Computed values

When the (0 0 1) surface of cesium borohydride (F-43m) (slab thickness = 7.2 Å) is calculated with HISS, the computed Eg is 7.2 eV.

We ran HSE12 on the (110) surface of TiNb (P4/mmm) (12.1 Å film) (remark: doubtful: it includes the strain energy of another functional's geometry) and found that its surface formation energy is 2.3 J/m^2.

We ran hybrid DFT (HSE06) on a freestanding sheet of SnB₂O₃F₂ (P31m) (2 layers thick) (remark: doubtful) and found that its ionization energy is 11.5 eV.

When neutral Zn on the Ti site (Zn_{Ti}) (site 2 of 2) in Ti₃Pt₂PdZnIn₂ (Amm2) (calculated in a cell of 27 atoms) is calculated with DFT (r2SCAN), the avg. 1NN radial relaxation around the defect (+ outward, − inward) is -0.002 Å and the displacement d_max of the most displaced host atom is 0.056 Å.

We ran N12-SX on the (1 1 0) surface of SrSiAs₂ (I-42d) (slab thickness = 7.5 Å) (remark: doubtful: it includes the strain energy of another functional's geometry) and found that its surface formation energy is 0.5 J/m^2.

When Mn₃Fe₅ (Pmm2) is calculated with MACE-MPA-0 (machine-learned potential), the GH is 90.91 GPa, the Hill-averaged Young's modulus is 239.3 GPa, the Poisson's ratio (Hill) is 0.316, the longitudinal acoustic velocity (polycrystalline average) is 6.201 km/s, the polycrystalline transverse sound velocity is 3.214 km/s and the Debye temperature from elastic constants is 489.6 K.

We ran DFT (r2SCAN) on Pt₄Ag₂SeS₅ (Cm) and found that its directionally averaged hole effective mass (harmonic mean) is 0.673 mₑ, its GH is 23.29 GPa, its Hill-averaged Young's modulus is 62.73 GPa, its mixing energy relative to Pt₂AgSe₃ and Pt₂AgS₃ in the P-3m1 structure is 3.270 meV atom⁻¹, its Poisson's ratio (Hill) is 0.347 and its longitudinal acoustic velocity (polycrystalline average) is 3.332 km/s.

We ran hybrid DFT (HSE06) on Rh substituting for Ni (14-fold site) in Ti3Ni4 (R-3) (1 in 16) and found that its mean density of states in a window of roughly ±0.4 eV centred on EF is 0.500 states/eV per atom.

We ran DFT (r2SCAN) on the (0 1 0) surface of Y₃Ni₂Si₂ (Immm) (slab thickness = 6.1 Å) and found that its nearest-neighbor distance averaged over all atoms is 2.524 Å, its film thickness t from the outermost nuclear positions is 4.116 Å and its smallest interatomic separation is 2.253 Å.

We ran vdW-DF-C09 on the (11-20) surface of SrMgPd₂ (R-3m) (slab thickness = 6.8 Å) and found that its E_vac − EF is 3.1 eV.

When Pb4S7O (R3) is calculated with MS2 (remark: doubtful: it includes the strain energy of another functional's geometry), the formation enthalpy is -0.3 eV atom⁻¹.

We ran RS-DDH on substitutional P on the Se site (P_{Se}) (site 2 of 3) in Re₂SSe₃ (P-1) (substitution level 1/18) and found that its computed maximum bandgap in the neighbourhood of the Fermi energy is 0.782 eV, its computed energy of the lowest unoccupied state relative to the highest occupied state is 0.782 eV, its net magnetic moment of the simulation cell (spin only) is 1 μB and its largest on-site spin moment is 0.270 μB.

When substitutional Sn on the In site (Sn_{In}) in Ca₈PtIn₂ (P-1) (substitution level 1/6) is calculated with DFT (r2SCAN), the mean density of states in a window of roughly ±0.4 eV centred on EF is 0.640 states/eV per atom.

When substitutional Ge on the Sc site (Ge_{Sc}) in NaCl-type scandium monosulfide (substitution level 1/16) is calculated with DFT-PBEsol, the substitution energy is 4.0 eV.

When the (10-10) surface of CoAuCuSn₃ (P-3m1) (slab thickness = 3.5 Å) is calculated with DFT-PBEsol, the mean density of states in a window of roughly ±0.2 eV centred on EF is 0.832 states/eV per atom.

When the (110) surface of Pd4P (I41/a) (7.2 Å film) is calculated with DFT-PBEsol, the E_vac − EF is 4.9 eV.

We ran OFR2 on LuSc₅Ru₄Al₂ (I4/mmm) (remark: doubtful: it includes the strain energy of another functional's geometry) and found that its mixing energy relative to Sc₃Ru₂Al and Lu₃Ru₂Al in the P4/mmm structure is -1.877 meV atom⁻¹.

We ran DFT (r2SCAN) on the (110) surface of half-Heusler ZrIrAs (F-43m) (4.3 Å film) and found that its nearest-neighbor distance averaged over all atoms is 2.487 Å, its film thickness t from the outermost nuclear positions is 2.196 Å and its smallest interatomic separation is 2.459 Å.

We ran DFT (r2SCAN) on a neutral Ge vacancy in Mn4FeGe3 (P-31m) (32-atom cell) and found that its avg. 1NN radial relaxation around the defect (+ outward, − inward) is -0.039 Å and its displacement d_max of the most displaced host atom is 0.088 Å.

We ran DFT (r2SCAN) on a neutral Mg-on-Si antisite in BaMg4GeSi2 (P4/mmm) (32-atom cell, from the pure elements) and found that its E_form is 1.8 eV.

When Pb₄SnS₄Te (I4mm) is calculated with hybrid DFT (HSE06), the lattice parameter a is 4.245 Å, the cell length c is 32.00 Å, the density ρ is 6.933 g/cc, the nearest-neighbor distance averaged over all atoms is 2.826 Å and the average distance from Te to its 6 nearest neighbors is 3.286 Å.

We ran r2SCAN+D3(BJ) on Zn substituting for Al (12-fold site) in ZrCu4Al8 (C2/m) (1 in 16) (remark: doubtful: it includes the strain energy of another functional's geometry) and found that its substitution energy is -0.2 eV.

When Mn4CoAl5 (P4/mmm) is calculated with DFT-PBEsol, the total magnetic moment per atom is 0.9 μB per atom.

When the (1 1 0) surface of Zr₃Au (P4/mmm) (slab thickness = 11.3 Å) is calculated with DFT (LDA), the mean density of states in a window of roughly ±0.2 eV centred on EF is 1.279 states/eV per atom.